Computed values

[HSE06-D3(BJ)//r2SCAN+rVV10] amorphous SiO2 with 4.1 OH per nm², methoxo(methyl)bis(methylcyclopentadienyl)hafnium adsorbed on a full inhibitor layer of bis(dimethylamino)dimethylsilane (bound by SiMe2(NMe2)2 + H* → SiC4H12N* + C2H7N; 2.1 per nm²), 1.45 nm² cell (remark: not checked against measurements; one patch of a glass that a learned potential made; the slab has a lower form): molecular ΔE_ads (negative for binding) = -1.01 eV